Calculated properties

compound & symmetry & case & functional & result \\
\hline
Al2InSb3 & P1 & point defect V_{In}^0 (site 2 of 2), relative to the pure elements, supercell of 24 atoms & PET-OMAD-S (machine-learned potential) & formation energy 2.3 eV \\
Al2GaP3(100) surface & I-4m2 & 5.8 Å thick & PET-OMAD-S (machine-learned potential) & surface energy 1.0 J/m² \\